Crystal & Case & Theory & Remark & Result \\
\hline
plasma-free, thermal ALD of MnP-type RhSi on its own Si-terminated (011) face (indexed with b < a < c), dosing Rh(CO)2Cp before SiH$_{4}$ & doses: 10 Pa for 2 s then 100 Pa for 10 s, with 5 s purges & a mean-field microkinetic model on RPBE//rev-vdW-DF2 (worse than guessing on published processes) & this model missed its lab check; the model has no sink for the precursor's carbon, so any that stays limits growth; no growth of RhSi; that may be false, as this functional puts deposition too far uphill & net GPC (Rh, 100 °C) 0.00 atoms/nm²; net GPC (Si, 100 °C) 0.00 atoms/nm²; net GPC (Rh, 200 °C) 0.00 atoms/nm²; net GPC (Si, 200 °C) 0.00 atoms/nm² \\
thermal ALD of Rh on Rh(100) using sequential Rh(acac)(cod), O$_{2}$ and H$_{2}$ pulses & doses: 10 Pa for 2 s then 100 Pa for 10 s then 100 Pa for 10 s, with 5 s purges, acac: acetylacetonate, cod: 1,5-cyclooctadiene & a mean-field microkinetic model on RPBE//rev-vdW-DF2 (worse than guessing on published processes) & this model missed its lab check; the model has no sink for the precursor's carbon, so any that stays limits growth; saturation is unsure, as dense layers rebuild the surface; etching; that may be false, as this functional puts deposition too far uphill; the outcome rests on a by-product's vapour pressure, which is very unsure; etching may be this functional's error & net GPC (Rh, 400 °C) -2.2 atoms/nm² \\